{"compound": "rutile GeO2", "system": "Ni substitutional on Ge (Ni_{Ge}), charge -1, spin 1/2, about D2h symmetry, nucleus: Ge with 6 O at 1.87 to 1.94 Å, 3.4 Å from the atom with the most spin, mean of 4 alike", "method": "HSE06", "quadrupole coupling eQVzz/h of ⁷³Ge [MHz]": 14.9, "field-gradient asymmetry η": 0.40, "net spin on the atom (in its Voronoi cell) [electrons]": 0.001}